r2SCAN run on amorphous phase of InGaZnO4 (270 K/ps quench), O atom (bonded to 2 Ga and 1 Zn at 1.81 to 1.98 Å), pristine, quenched model 7 (remark: such values missed their lab check; a learned potential made the glass) finished: ¹⁷O QCC (C_Q) = 5.49 MHz, quadrupolar asymmetry parameter η_Q = 0.55